First-principles data

compound & space group & system & theory & remark & result \\
\hline
hafnium zirconate & Pc & Mg-Ti pair (MgHf–TiHf), alloy with ordered site occupancy & HSE06 hybrid DFT & - & E_bind for Mg_Hf^{-2} + Ti_Hf^{0} -> (Mg_Hf–Ti_Hf)^{-2} (positive if bound) 0.20 eV; E_bind for Mg_Hf^{-2} + Ti_Hf^{-1} -> (Mg_Hf–Ti_Hf)^{-3} (positive if bound) -0.22 eV; E_bind for Mg_Hf^{-2} + Ti_Hf^{-2} -> (Mg_Hf–Ti_Hf)^{-4} (positive if bound) -0.51 eV \\
hafnium molybdenum oxide Hf2MoO6 & P-1 & (01-1) surface plane, terminated by O over O and Hf2MoO2 & r2SCAN+U & - & outward relaxation of surface O atoms relative to the slab center 0.13 Å \\
hafnium(IV) silicate & I4_1/amd & P atom occupying a Si lattice site (PSi) & r2SCAN with HSE06 band edges & further charges may be stable & (+1/-1) transition level above the valence band 5.62 eV; (+1/-1) transition level below the conduction band 1.62 eV \\
zinc beryllium selenide Zn3BeSe4 & P-43m & (110) surface plane, terminated by Se over 2 Zn, from the bulk band edges & HSE06 hybrid DFT & - & CBM depth below vacuum 3.29 eV \\
SrLaAsSe & R3m & Se vacancy & r2SCAN+rVV10 with HSE06 band edges & further charges may be stable & ZPL position for hole capture by a center of charge +1 0.68 eV; Franck–Condon shift for hole capture at charge +1 0.38 eV; mean phonon energy of the q → q + 1 hole-capture transition with q = +1 16 meV; lower bound on the HR factor for hole capture at charge +1 23.5; ΔE_b (classical, nonradiative hole capture, q = +1) 0.06 eV \\
MgSnAsP & I212121 & C on As's site & r2SCAN+rVV10 with HSE06 band edges & - & (0/-1) acceptor level above the valence band 0.04 eV; (0/-1) acceptor level below the conduction band 1.67 eV \\
titanium tin oxide TiSnO4 & Cm & F atom occupying an O lattice site (FO), 2a site at x = 0.12, y = 0, z = 0.78, growth conditions giving the lowest defect formation energy & r2SCAN with HSE06 band edges & further charges may be stable & formation energy with the Fermi level at midgap -1.01 eV \\
sodium lead iodide Na2PbI4 & Cmmm & Te atom occupying an I lattice site (TeI), 4g site at (0.24, 0, 0) & r2SCAN+rVV10 with HSE06 band edges & - & (+1/0) donor level above the valence band 0.42 eV; (+1/0) donor level below the conduction band 3.15 eV; (0/-1) acceptor level above the valence band 0.95 eV; (0/-1) acceptor level below the conduction band 2.61 eV \\